DFT results

r²SCAN run on WAg2Cu (P4/mmm) finished: formation enthalpy = 0.47 eV atom⁻¹
optB86b-vdW run on PbHgCu2Te4 (#121) (remark: doubtful: it includes the strain energy of another functional's geometry) finished: formation enthalpy = -0.04 eV atom⁻¹
SevenNet-0 (machine-learned potential) run on NiAlP (#187) finished: formation enthalpy = -0.39 eV atom⁻¹
r²SCAN run on Ag3ZrY2 (#164) finished: formation enthalpy = -0.16 eV atom⁻¹
HSE06 run on Ga2CuRh4Cr (#123) finished: formation enthalpy = -0.62 eV atom⁻¹
r²SCAN run on BaSiTeO6 (P-6c2) finished: formation enthalpy = -2.29 eV atom⁻¹
PET-OMAD-S (machine-learned potential) run on Cd2Hg2MgS5 (#44) finished: formation enthalpy = -0.61 eV atom⁻¹
PBEsol+D3(BJ) run on InLaLi2O4 (#121) (remark: doubtful: it includes the strain energy of another functional's geometry) finished: formation enthalpy = -2.38 eV atom⁻¹
HSE06 run on InLaSe3 (#62) (remark: doubtful: it includes the strain energy of another functional's geometry) finished: formation enthalpy = -1.42 eV atom⁻¹
PET-OMAD-S (machine-learned potential) run on Sn2Hf (#139) finished: formation enthalpy = -0.26 eV atom⁻¹
r²SCAN run on Mg2SiGeP4 (#82) finished: formation enthalpy = -0.46 eV atom⁻¹
HSE06 run on InBPSb (P21/m) finished: formation enthalpy = 0.24 eV atom⁻¹
LDA run on AgLaCaTe3 (#11) finished: formation enthalpy = -1.27 eV atom⁻¹
MACE-MPA-0 (machine-learned potential) run on HfCdZnO4 (#38) finished: formation enthalpy = -2.25 eV atom⁻¹
r²SCAN run on Ga2In2P3As (#160) finished: formation enthalpy = -0.41 eV atom⁻¹
HSE06 run on InVPF6 (#143) finished: formation enthalpy = -2.38 eV atom⁻¹